Computed values

underdense amorphous InGaZnO₄ of density 5.53 g/cm³, O atom (bonded to 1 Ga and 2 Zn; 2.64 Å from the defect) at an O vacancy (charge +2; the missing O was bonded to 1 In, 1 Ga and 2 Zn; nearest metals Ga at 2.4 Å, In at 2.5 Å, Zn at 2.5 Å, Zn at 2.8 Å and Ga at 3.2 Å) by r2SCAN meta-GGA (remark: not checked against measurements; a learned potential made the glass; without the cell's charged background, about 0.2 eV higher per unit of positive charge; with the core hole its sign may differ) → initial-state chemical shift of the O 1s binding energy from its mean in the defect-free film 0.23 eV, initial-state oxygen 1s core-electron binding energy minus that of the same atom without the defect 0.35 eV